Calculated properties

HSE06 run on BN (space group F-43m), O on N's site next to a vacancy of B, charge +1, spin 3/2, about C3v symmetry, nucleus: N with 4 B at 1.56 to 1.57 Å, 2.41 Å from the atom with the most spin, mean of 6 alike (remark: a state with opposed spins is lower; not HSE06's ground state) finished: spin-up minus spin-down p occupation in the atom's PAW sphere = 0.040 electrons